Computed values

LDA run on MgIn3 [I4/mmm] finished: formation energy per atom = -0.05 eV atom⁻¹